First-principles data

Ti3Sb (I4/mcm), (101) surface, 9.3 Å film by r2SCAN -> surface energy 1.55 J/m²
lithium hexafluoroplatinate(IV) (P42/mnm, #136), (100) surface plane, 9.3 Å thin film by HSE06 (remark: doubtful: it includes the strain energy of another functional's geometry) -> surface energy 1.20 J/m²
Ti4Mo3 (R-3m), (10-11) surface, 11.3 Å film by WC (remark: doubtful: it includes the strain energy of another functional's geometry) -> surface energy 2.53 J/m²
Zn3Cu2Ag (P4/mmm, #123), (110) surface plane, 8.0 Å thin film by PBEsol -> surface energy 1.38 J/m²